rMS-RPBEl run on (101̄0) As1 Ge2 Pd6 surface (P6̄2m), 11.9 Å thick (remark: doubtful: it includes the strain energy of another functional's geometry) finished: surface energy = 1.31 J/m2
PBEsol run on (110) gadolinium chromate(V) zircon surface, 7.6 Å thick finished: surface energy = 0.70 J/m2
PBEsol run on Cu2HfS2Se (C2/m), (001) surface, 13.3 Å film finished: surface energy = 0.45 J/m2
AM05 run on MgCdSTe (R3m), (11-20) surface, 8.6 Å film (remark: doubtful: it includes the strain energy of another functional's geometry) finished: surface energy = 0.29 J/m2
r2SCAN run on (010) Au3 Pd4 surface (Immm), 9.9 Å thick finished: surface energy = 1.54 J/m2
LDA run on (100) Sb1 Sn1 Ti1 surface (Fddd), 8.2 Å thick (remark: doubtful: it includes the strain energy of another functional's geometry) finished: surface energy = 1.36 J/m2
r2SCAN run on (110) Bi1 In1 Ni1 surface (F4̄3m), 11.2 Å thick finished: surface energy = 0.60 J/m2
PET-OMAD-S (machine-learned potential) run on (100) Mg1 Pt2 Sc2 surface (P4/mbm), 7.5 Å thick finished: surface energy = 1.51 J/m2
r2SCAN+rVV10 run on (101) As1 Co1 Nb4 surface (P4/mcc), 3.9 Å thick finished: surface energy = 2.30 J/m2
PBEsol run on (001) Au1 Hg1 S1 surface (C2/m), 6.5 Å thick finished: surface energy = 0.62 J/m2
PBEsol run on (100) O5 Ta1 V1 surface (P4/n), 10.2 Å thick (remark: doubtful: the cell's symmetry or starting geometry may have kept it from a lower structure) finished: surface energy = 0.82 J/m2
r2SCAN run on (112̄0) Br6 Cs1 Pb1 Tl1 surface (P312), 11.3 Å thick finished: surface energy = 0.10 J/m2
r2SCAN run on (001) F6 Sn1 Sr1 surface (Fm3̄m), 8.7 Å thick finished: surface energy = 0.30 J/m2
PBEsol run on (010) B1 Cu1 Se2 surface (Pna2₁), 11.0 Å thick finished: surface energy = 0.31 J/m2
WC run on (001) Ag2 La4 O1 surface (I4/mmm), 15.1 Å thick (remark: doubtful: it includes the strain energy of another functional's geometry) finished: surface energy = 0.83 J/m2
LDA run on (010) Al2 Cu1 Ga1 Hf3 Rh2 surface (Amm2), 6.2 Å thick (remark: doubtful: it includes the strain energy of another functional's geometry) finished: surface energy = 2.60 J/m2
BEEF-vdW run on (100) Bi1 La1 O3 surface (Pnma), 9.7 Å thick (remark: doubtful: it includes the strain energy of another functional's geometry) finished: surface energy = 0.73 J/m2
PBEsol run on Rh4CoNi5 (C2/m), (100) surface, 19.1 Å film finished: surface energy = 2.67 J/m2
BEEF-vdW run on (100) O1 Sb1 Y1 Zn1 surface (P4/nmm), 6.1 Å thick (remark: doubtful: it includes the strain energy of another functional's geometry) finished: surface energy = 0.78 J/m2
r2SCAN run on (100) C3 Si2 Ta1 surface (I4̄m2), 6.3 Å thick finished: surface energy = 1.89 J/m2
r2SCAN run on (101̄1) K1 O3 Ru1 surface (R3̄m), 17.9 Å thick finished: surface energy = 0.46 J/m2
r2SCAN+D3(BJ) run on (110) In1 Zn1 Zr2 surface (P4/mmm), 4.3 Å thick finished: surface energy = 1.71 J/m2
r2SCAN run on (101̄0) Ga5 Pt1 Sc3 surface (P6̄2m), 5.7 Å thick finished: surface energy = 1.63 J/m2
vdW-DF3-opt1 run on (110) Ga1 Pd1 Rh1 Zn1 surface (F4̄3m), 4.2 Å thick (remark: doubtful: it includes the strain energy of another functional's geometry) finished: surface energy = 1.55 J/m2
PET-OMat-S (machine-learned potential) run on MoCoNi2Si5 (Imm2), (010) surface, 3.8 Å film finished: surface energy = 1.51 J/m2
PBEsol run on (110) Pb2 Se3 Tl2 surface (C2/m), 12.4 Å thick finished: surface energy = 0.30 J/m2
r2SCAN run on (100) Co1 Ru1 Sc4 surface (I422), 12.5 Å thick finished: surface energy = 1.24 J/m2
PBEsol run on (110) Mg1 Nb2 Rh3 surface (P4/mmm), 8.2 Å thick finished: surface energy = 2.22 J/m2
PET-MAD-S 1.6 (machine-learned potential) run on (100) Ge1 Si2 Ti2 V1 surface (Cmmm), 10.6 Å thick finished: surface energy = 1.49 J/m2
r2SCAN run on Li2ZnSi (P63/mmc), (0001) surface, 12.2 Å film finished: surface energy = 0.41 J/m2
HSEsol run on Cd3Hg2S3Se2 (C2), (100) surface, 9.4 Å film (remark: doubtful: it includes the strain energy of another functional's geometry) finished: surface energy = 0.58 J/m2
PBEsol+D3(BJ) run on (010) ordered Cd₀.₂₅Hg₀.₂₅Zn₀.₅Te surface (Cm), 4.4 Å thick (remark: doubtful: it includes the strain energy of another functional's geometry) finished: surface energy = 0.45 J/m2